Formula, Space group, Functional, Remark, Result
"Si with 35% Ge, doped with 10^19.4 cm⁻³ Ga, grown at 400 °C", -, "HSE (25% exact exchange in Si, 33% in Ge) defect energies in mass action", "in holes, at the solubility limit", log10 of the doping limit per cubic centimeter 18.48
Ba3GeO(110) surface, Pm-3m, PBE, -, workfunction 1.8 eV
Nb2Sn5, P-1, r2SCAN+rVV10, -, K 98 GPa; G 44 GPa; Young's modulus (Y) 114 GPa
KO3RbZr, C2/m, r2SCAN+rVV10, -, formation energy from the elements -2.7 eV/atom